Calculations on ordered Ti5Al0.5Ga0.5 (C2/m) with r²SCAN yield a cell volume per atom of 16.7 A^3/atom.
Calculations on Cd5ZnS4TeSe (Pm) with r²SCAN yield an effective mass of electrons of 0.13 m_e.